With DFT (r2SCAN), we obtain for YScPt2Ga2 [P-3m1] a theoretical electronic band gap E_g with SOC included of 0.00 eV. Calculations on Li6CdI8 [Fm-3m] with r2SCAN + spin-orbit coupling yield a magnitude of the valence-band spin splitting of 0.00 meV, a linear-in-k valence-band spin-splitting parameter of 0.00 eV Å, a spin-splitting energy ΔE (CB) of 0.00 meV and a linear spin-splitting coefficient of the conduction band of 0.00 eV Å. Calculations on La4PdPTe2 [P2/m] with r2SCAN+rVV10 yield a shear modulus of elasticity of 24.8 GPa, a modulus of elasticity in tension of 65.9 GPa, a negative ratio of transverse to axial strain of 0.33, a mass density of 6.41 g cm⁻³, a bulk modulus B of 63.3 GPa and a universal anisotropy index (5G_V/G_R + K_V/K_R − 6) of 0.56. With r2SCAN shifted to the HSE06 gap, we obtain for Ca2CuTeO6 [P21/c] a direct optical absorption onset E_onset at 1 μm⁻¹ of 3.29 eV, a theoretical absorption onset relative to the band gap of 0.14 eV, a direct optical absorption onset E_onset at 10 μm⁻¹ of 4.61 eV, an α_dir(589 nm) of 0.00 per μm and an ideal PCE at 0.5 μm absorber thickness (direct transitions only) of 2.3 %. Calculations on Ra3SiO5 [I4/mcm] with DFT (r2SCAN) yield a nearest-neighbour Si–O distance of 1.64 angstrom and a nearest-neighbour Ra–O distance of 2.76 angstrom. With r2SCAN + spin-orbit coupling, we obtain for MgCu4Sn-type YMgNi4 a Ni orbital moment for magnetization along the a axis of 0.012 μ_B. Calculations on Ba2SmInSe5 [Cmc21] with r2SCAN+rVV10 yield an electron density-of-states effective mass of 0.27 mₑ, a conduction-band effective DOS at 300 K of 3.5e+18 cm^-3, an energy difference between the first and second conduction bands of 0.48 eV, an effective hole mass of 0.92 mₑ, a hole density-of-states effective mass of 1.2 mₑ and a valence-band effective DOS at 300 K of 3.2e+19 cm^-3. With r2SCAN+rVV10, we obtain for Sr3GeS4 [Pmn21] an energy separation ΔE to the next valence band of 0.00 eV. With DFT (r2SCAN), we obtain for reidite (ZrSiO4) [I41/a] an energy separation ΔE to the next valence band of 0.00 eV. With r2SCAN+rVV10, we obtain for RbLuTe4 [P4/nbm] a tellurium 5s band centre (filled states only, valence band top at zero) of -11.68 eV, a number of 5p electrons per tellurium atom in filled states of 4.4 and a tellurium 5p band centre (filled states only, valence band top at zero) of -3.23 eV. Calculations on MnP-type WP [Pnma] with DFT (r2SCAN) yield a shear modulus of elasticity of 129 GPa, a modulus of elasticity in tension of 326 GPa, a negative ratio of transverse to axial strain of 0.26, a mass density of 12.3 g cm⁻³, a bulk modulus B of 223 GPa and a universal anisotropy index (5G_V/G_R + K_V/K_R − 6) of 0.41. In the lab, WP (Pnma) shows a density of 12.4 g/cm³. Calculations on LaCuW2O8 [P-1] with DFT (r2SCAN) yield a Cu quadrupolar coupling magnitude of 55.2 MHz and a position of the highest-frequency peak in the copper NQR spectrum of 29.1 MHz.